crystal  symmetry  system  method  remark  result
α-quartz SiO2  P3221  interstitial N, charge +1, atom: Si with 3 O at 1.58 to 1.59 Å and 1 N at 1.88 Å, 1.9 Å from the defect  r²SCAN  -  Bader charge of Si (ground state) 3.19 e; change in the Bader charge of Si (from the perfect crystal) -0.04 e
clean CoSi2(111) surface with Si–Co–Si trilayer termination  -  surface Si atom (bonded to 3 Co and 3 Si, and to C of the adsorbate; level with the adsorbate-free surface's top heavy atom) beside reacted AlMe2Cl (split into CH3AlCl (on Co and Si) and CH3 (on Si)), adsorbed at an areal density of 0.91/nm²  r2SCAN on r2SCAN+rVV10 geometries  other products may be lower  Bader charge of Si (ground state) 1.07 e; Bader charge of Si (with the core hole, counting its charge) 0.02 e
β-Si3N4(0001) (6.0 NH2/nm², 6.0 NH/nm²)  -  surface Si atom (bonded to 3 N, and to O of the adsorbate; 1.4 Å below the adsorbate-free surface's top heavy atom) beside reacted MeCHO (turned into C2H6NO (with NH2 from the slab, on Si)), adsorbed at an areal density of 0.67/nm²  r2SCAN on r2SCAN+rVV10 geometries  other products may be lower  Bader charge of Si (ground state) 3.12 e; Bader charge of Si (with the core hole, counting its charge) 3.16 e
Si(100)-(2×1) with two F atoms per dimer, one at each end  -  surface Si atom (bonded to F and 2 Si, and to O of the adsorbate; 1.4 Å below the adsorbate-free surface's top heavy atom) beside reacted CoCp(CO)2 (inserted into a surface Si-Si bond), adsorbed at an areal density of 0.85/nm²  r2SCAN on r2SCAN+rVV10 geometries  other products may be lower  Bader charge of Si (ground state) 1.53 e; Bader charge of Si (with the core hole, counting its charge) 0.88 e
4H-SiC  P6_3mc, hexagonal  F on the C site, polytype 4H, defect charge +3, C position with 4-fold Si coordination at 1.88-1.90 Å  r²SCAN  -  Bader charge of Si (one atom 1.9 Å from the defect's centre) 2.79 e; Bader charge of Si (mean over 3 atoms 2.3 Å from the defect's centre) 2.67 e; Bader charge of C (mean over 3 atoms 2.9 Å from the defect's centre) -2.73 e; Bader charge of C (mean over 5 atoms 3.1 Å from the defect's centre) -2.72 e; Bader charge of C (mean over 4 atoms 3.2 Å from the defect's centre) -2.71 e